Simulation summary

crystal, space group, system, functional, remark, surface energy γ [J/m2]
In2NP, P3m1, "(11-20) surface, 7.6 Å film", PET-MAD-S 1.6 (machine-learned potential), -, 0.52
tetragonal rutile tin dioxide (001), -, 8.0-Å-thick slab, PBEsol+D3, doubtful: it includes the strain energy of another functional's geometry, 2.38
MgTe, Fm-3m, "(110) surface, 8.4 Å film", PET-OMAD-S (machine-learned potential), -, 0.50
WMo4, Fmmm, "(010) surface, 4.4 Å film", PBE, doubtful: it includes the strain energy of another functional's geometry, 2.80